the gas-phase dissociation Ru(EtCp)(dmpd) → Ru(EtCp) + dmpd, dmpd: 2,4-dimethylpentadienyl by PBE0-D3(BJ)//ωB97X-D3(BJ) (remark: not checked against measurements) → BDE at 0 K 5.10 eV